According to PBEsol on HSE06 geometries, a Cr atom occupying an Al lattice site (CrAl) in α-Al2O3 [R-3c] (charge 0, spin 3/2, about C3 symmetry, nucleus: Al with 6 O at 1.85 to 1.99 Å, 2.64 Å from the atom with the most spin) has a quadrupole coupling eQVzz/h of ²⁷Al of 2.74 MHz and a net spin on the atom (in its Voronoi cell) of 0.004 electrons.